Calculated properties

Within r2SCAN, YMnGa (space group P-62m) (remark: the magnetic order is undecided) is found to have a largest site-resolved magnetic moment of 4.02 μB, a volume magnetization μ_0M of 0.00 T, an absolute value of the spin polarization at E_F of 0.00 % and an energy of the lowest non-ferromagnetic order relative to the ferromagnetic state of -181 meV per magnetic atom.

Mo2MnFeB3 (space group Cmcm) was studied in r2SCAN, where its largest site-resolved magnetic moment equals 2.61 μB, its volume magnetization μ_0M equals 0.03 T, its absolute value of the spin polarization at E_F equals 4 % and its energy of the lowest non-ferromagnetic order relative to the ferromagnetic state equals -115 meV per magnetic atom.